First-principles data

OH-terminated a-InGaZnO4, reconstructed, with 6.9 Br/nm² substituted for OH, recoil ejection of ZnBr from the surface, kick along the outward normal to the group ZnBr as a whole with ligands that it shared with its neighbours, which has 2 Zn-O, 1 Zn-Br, 1 Br-In and 1 Br-Zn bonds to the surface and whose Zn lies 1.66 Å below the highest atom, 1.16 nm² cell at 0 K by r²SCAN (remark: a learned potential made the glass) → Bader effective charge of the struck zinc atom before momentum transfer 1.19 e, average QTAIM charge of the Br atoms directly bonded to it before the impulse -0.54 e, average QTAIM charge of the In atoms directly bonded to it before the impulse 1.70 e, average QTAIM charge of the O atoms directly bonded to it before the impulse -1.26 e, average QTAIM charge of the Zn atoms directly bonded to it before the impulse 1.22 e